Calculated properties

At the r2SCAN+rVV10 level, the band of the antisymmetric Ga-N stretch of NH bonded to three Ga (11 modes per cell) on GaN(10-10), with one F on each top Ga and one H on each top N (1.0 nm² cell) (remark: not checked against measurements; less sure, as it couples to atoms that were held) shows an IR intensity per cell with the field normal to the surface of 0.7 km/mol.

At the r2SCAN+rVV10 on r2SCAN geometries level, interstitial Ir in amorphous ZnSnO3 (charge -1, Fermi level at mid-gap, mean over cells' lowest sites) (remark: not checked against measurements; a learned potential made the glass; charge or spin leaves the guest in some cells) shows an E_sol vs. bulk Ir of 3.43 eV and an E_sol vs. isolated Ir atom of -4.15 eV.

At the HSE06 hybrid DFT level, lead on the tellurium site in paratellurite (TeO2) (remark: this charge state isn't settled) shows a nearest-neighbour Pb–O distance, charge state +4 of 2.14 Å, an off-centre displacement of the Pb atom at charge +4 of 1.28 Å, a nearest-neighbour Pb–O distance, charge state +3 of 2.19 Å, an off-centre displacement of the Pb atom at charge +3 of 1.07 Å, a nearest-neighbour Pb–O distance, charge state 0 of 2.04 Å and an off-centre displacement of the Pb atom at charge 0 of 0.08 Å.

At the r2SCAN+rVV10 level, one Cl2 molecule in amorphous TiSi2O6 (at one cell's lowest site, centred 2.98 Å from the nearest atom of the undisturbed glass, closest contact Cl to O 3.22 Å) (remark: not checked against measurements; a learned potential made the glass; bonds of the glass change; for the intact gas, which may also react with the glass) shows an incorporation energy E_inc (free-gas reference, negative means bound) of -0.57 eV and a vibrational zero-point contribution to the solution energy E_sol of 0.02 eV.

According to r2SCAN meta-GGA, heavily Ti-doped 4H-SiC (P6_3mc) with 2.78% substitution on the C sublattice (1.3×10²¹ cm⁻³) (periodic array of neutral dopants, site beside 4 Si (quasi-cubic), at the undoped r2SCAN lattice, site symmetry m) (remark: not checked against measurements) has a c-axis lattice strain upon cell relaxation of 1.030 %, a relative change in lattice parameter perpendicular to c at zero stress of 0.407 %, a linear lattice strain per unit dopant concentration of 4.57 Å3 and a calculated lattice-strain contribution to the doping-induced band gap change of -0.031 eV.

At the PBEsol on rescaled r2SCAN geometries level, the V_O–I complex in IrO2 in P42/mnm (remark: not checked against measurements; the small cell strains the interstitial, raising its energy) shows a log₁₀ cv for 50% I trapping at 100 °C (cv in vacancies per host atom) of -62.4, a log₁₀ cv for 50% I trapping at 400 °C (cv in vacancies per host atom) of -34.6 and a log₁₀ cv for 50% I trapping at 800 °C (cv in vacancies per host atom) of -21.8.

According to r2SCAN+rVV10, a surface Ti atom (bonded to 5 O, and to N of the adsorbate; 1.5 Å below the adsorbate-free surface's top heavy atom) beside intact adsorbed NEt3 on hydroxylated anatase TiO2(001) at a terminal OH coverage of 4.7 nm⁻² (coverage 0.78 per nm²) (remark: the real surface's full reconstruction is left out; at best metastable, as a reacted form is lower) has a length of the shortest titanium–oxygen bond of 1.82 Å, a max. Ti-O bond distance of 2.02 Å and a substrate–adsorbate bond distance d(Ti–N) of 2.52 Å.

At the RPBE level, the interstitial O atom diffusing along the (110) twin boundary of MnP-prototype NiSi (remark: not checked against measurements; some host atoms leave their sites in the lowest form) shows a ΔE_seg (reference: same defect in bulk NiSi, negative = segregation favored) of -0.64 eV.

According to HSE06 on r2SCAN geometries, a Zn atom (bonded to 4 O and 1 H; to 4 O without the defect; 1.90 Å from the defect) at two interstitial H from a split H2 (charge 0; as one H on metal and a hydroxyl; the metals nearest to either H are Zn at 1.6 Å, Zn at 1.9 Å, Ga at 2.3 Å, Zn at 2.5 Å and In at 2.7 Å) in amorphous In-Ga-Zn oxide (In:Ga:Zn = 3:1:2) (remark: such values missed their lab check; a learned potential made the glass; includes a lasting rearrangement of the glass) has an electric quadrupole interaction constant C_Q(⁶⁷Zn) of -29.4 MHz.

At the DD-PBE0 on HSE06 geometries level, Li on Al's site next to Mg on Al's site in wurtzite AlN in P63mc (charge 0, spin 3/2, about Cs symmetry, nucleus: Li with 4 N at 1.97 to 2.12 Å, part of the defect, 1.97 Å from the atom with the most spin) shows a contact hyperfine coupling to the lithium-7 nucleus of 1.12 MHz, a ⁷Li dipolar hyperfine coupling T (A∥ = a_iso + 2T) of -1.49 MHz, a ⁷Li quadrupolar coupling constant CQ of 0.17 MHz and a Voronoi spin population of the atom of 0.112 electrons.

According to binary-encounter-Bethe (BEB) theory on Hartree-Fock orbitals with an ωB97M-V threshold, gaseous GaH2Ph (name: dihydrido(phenyl)gallium) (remark: this method missed its lab check) has a peak total electron-impact ionisation cross-section of 16.1 Å².

According to DFT-LDA, a vertically stacked bilayer of ZrSSe over PtSe2 (ZrSSe ordered Se-Zr-S from below) in AbC AbC stacking (sites lettered from the bottom, anions in capitals, strained to a common lattice) (remark: not checked against measurements; rough, as the gap is nearly or fully closed) has a VBM relative to the vacuum level above of -5.532 eV and a conduction-band minimum (CBM) measured from the upper-surface vacuum level of -5.428 eV.

According to DFT (PBEsol), wz-ZnO with a cation-site Cd concentration of 8.33% ((0001) film at +2% biaxial strain, one quasi-random Zn44Cd4O48 cell, uniform polarization reversal through the layered hexagonal structure) (remark: not checked against measurements) has a ΔEsw (switching barrier) of 152.2 meV per formula unit, a reaction energy of polarization switching, E_final − E_initial, without dopant rearrangement of 0.0 meV per formula unit and a c-axis spontaneous polarization, half the polarization change on switching of 75.2 μC/cm².

At the r2SCAN meta-GGA level, a Ga atom (bonded to 4 O; 3.49 Å from the defect) at an O vacancy holding one H (charge -1; as H on metal; the missing O was bonded to 2 Ga and 1 Zn; nearest metals Ga at 1.9 Å, Zn at 2.1 Å, Ga at 2.6 Å, Zn at 3.0 Å and Zn at 3.1 Å) in amorphous Ga-Zn oxide (Ga:Zn = 1:1) (remark: not checked against measurements; a learned potential made the glass; metals trap two of the electrons; without the cell's charged background, about 0.2 eV higher per unit of positive charge; with the core hole its sign may differ) shows a Ga 1s XPS binding energy shift (initial-state approximation) referenced to the mean of all Ga sites in the defect-free film of 0.12 eV and a Ga 1s binding energy shift in the initial-state approximation, relative to the same atom without the defect of -0.11 eV.

At the HSE06 hybrid DFT level, Ba on In's site in zinc-blende InSb in F-43m (with the pure elements as reservoirs) (remark: an unsure finite-size correction; not converged with the cell's size; not checked against measurements) shows a defect formation enthalpy with the Fermi energy at midgap of 0.59 eV, a favored charge state for the Fermi level at the gap center of 1 e and a formation energy in the +1 charge state with the Fermi level at the valence band maximum of 0.41 eV.

According to a mean-field microkinetic model on optB88-vdW//rev-vdW-DF2 (worse than guessing on published processes), thermal ALD of RuAl on Al/Ru-terminated RuAl(110) from Ru(acac)2(CO)2, then AlH(CH3)2 (doses: 10 Pa for 2 s then 100 Pa for 10 s, with 5 s purges, acac: acetylacetonate) (remark: this model missed its lab check; the model has no sink for the precursor's carbon, so any that stays limits growth; the cycles deposit an excess of the co-reactant's metal, with solid C favoured; the co-reactant alone keeps depositing its own metal) has a net Al GPC at 400 °C of 52 atoms/nm² and a net Ru GPC at 400 °C of 0.00 atoms/nm².